Computed values

Formula & Space group & System & Method & Remark & Isotropic component of the aluminum-27 hyperfine interaction [MHz] & b(²⁷Al) = (A$_∥$ − A$_{iso}$)/2 [MHz] \\
\hline
α-Al$_2$O$_3$ & R$\bar{3}$c & substitutional Ta impurity at the Al site, charge -1, spin 3/2, about C3 symmetry, nucleus: Al with 6 O at 1.79 to 2.01 Å, 3.24 Å from the atom with the most spin, mean of 3 alike & DD-PBE0 on HSE06 geometries & the isotropic part lacks core polarization & 4.44 & 0.46 \\